Simulation summary

According to HSE06+D3(BJ), a neutral Te-on-Pt antisite (next to 3 S and 3 Se) in Pt3S2Se2Te2 (P3m1) (36-atom cell) has a DOS near EF (about ±0.4 eV) of 0.207 states/eV per atom.

At the DFT-r2SCAN level, Fe7Mn (I4/mmm, No. 139) (remark: doubtful) shows a DOS near EF (about ±0.4 eV) of 0.530 states/eV per atom, a spin polarisation in the vicinity of the Fermi level of -11.99 % and a max. atomic spin moment ms of 2.693 μ_B.